Calculated properties

Crystal, Symmetry, Method, Energy relative to the Pc phase [meV atom⁻¹]
HfO4Ti, I4_1/a, SevenNet-l3i5 (machine-learned potential), 10.03